evGW0@r2SCAN predicts that ZrTiGeS6 (P3m1) has a calculated band-gap energy of 1.07 eV.
HSE06 gives tetragonal strontium chromium tantalum oxide (Sr₂CrTaO₆) (I4/m) (remark: not the ground state) a calculated band-gap energy of 3.76 eV.
HSE06 predicts that tetragonal MgO (magnesium oxide) (P4₂/mnm) (-1.5% strain along the [110] axis, no transverse cell relaxation) has a calculated band-gap energy of 5.08 eV. When unstrained MgO (magnesia, Fm-3m) is measured, the band gap is 7.8 eV.
SCAN0 gives Ga2AlNP2 (I-4m2) (-2.4% biaxial strain in the (001) plane) a calculated band-gap energy of 2.17 eV.
optB86b-vdW gives C54 titanium disilicide (+2.4% strain along the [100] axis, no transverse cell relaxation) a calculated band-gap energy of 0.00 eV. Experiment gives unstrained TiSi2 (face-centred orthorhombic, Fddd) a band gap of 0 eV (a metal, no gap).
HSE06 gives cubic HfRuCoZn intermetallic (F4̄3m) (fixed HfRuCoAl cell) a calculated band-gap energy of 0.00 eV.
HSEsol gives D022 VNi₃ (I4/mmm) a calculated band-gap energy of 0.00 eV.
HSE06 predicts that Fe2CoGe (P4/mmm) (+1% biaxial strain in the (100) plane) has a calculated band-gap energy of 0.00 eV.
HSE06 predicts that monoclinic strontium antimonide (SrSb₂) (P2₁/m) (remark: doubtful) has a calculated band-gap energy of 0.40 eV.
r2SCAN predicts that monoclinic Ca₄IrRh₃Ag₂ intermetallic (Cm) has a calculated band-gap energy of 0.00 eV.
DSH predicts that cubic perovskite cesium lead fluoride has a calculated band-gap energy of 5.51 eV.
r2SCAN+D3(BJ)-ATM gives monoclinic yttrium indium copper oxide (Y₂InCu₃O₆) (C2/m) a calculated band-gap energy of 2.20 eV.
rev-vdW-DF2 predicts that rhombohedral silver strontium tin chloride (Ag₂SrSnCl₆) (R3) has a calculated band-gap energy of 2.81 eV.
HSE06+D3(BJ) gives monoclinic BiSbSTe₂ (P2/m) a calculated band-gap energy of 0.58 eV.
r2SCAN gives hexagonal yttrium zinc arsenide (YZn₃As₃) (P6₃/mmc) (fixed YZn₃P₃ cell) (remark: doubtful: the gap is so narrow that the bands may be crossed or inverted) a calculated band-gap energy of 0.14 eV.
vdW-DF-cx gives cubic perovskite strontium metasilicate (+3% [110] uniaxial strain) a calculated band-gap energy of 2.66 eV.